Computed values

We ran LDA on Gd-substituted wurtzite GaN (33.3% cation-site substitution) (-1% biaxially strained (0001) film, disorder represented by a single Ga32Gd16N48 SQS, concerted polarization flip through the flat-layered hexagonal structure) and found that its half of the polarisation reversal 2P_s along the c-axis is 114.7 μC/cm².